{"compound": "Ag4Au5Mn", "space_group": "P2/m", "method": "r2SCAN", "remark": "not the ground state", "net spin moment [Bohr magnetons per atom]": 0.44}
{"compound": "C5H8Se3", "space_group": "C2/c", "method": "TASK", "electron effective mass m* [m₀]": 2.71}
{"compound": "Co4InNi", "space_group": "P-6m2", "method": "LDA", "elastic stiffness c13 [GPa]": 129.0, "elastic stiffness c33 [GPa]": 335.6, "elastic stiffness c44 [GPa]": 87.69, "largest local spin magnetic moment μ_spin [μ_B]": 1.715, "MAE (positive for easy axis) [meV/atom]": 0.029, "uniaxial magnetocrystalline anisotropy constant Ku (positive for easy axis) [MJ/m³]": 0.391}
{"compound": "Mo2IrCo5", "space_group": "Amm2", "method": "LDA", "net spin moment [Bohr magnetons per atom]": 0.00}